Calculations on the (11-20) surface of FeCo3Al2 [P-3m1] with r²SCAN yield an E_vac − E_F of 4.84 eV.
With r²SCAN, we obtain for the Nb4V2Si5 (211) surface [Ibam] an E_vac − E_F of 4.04 eV.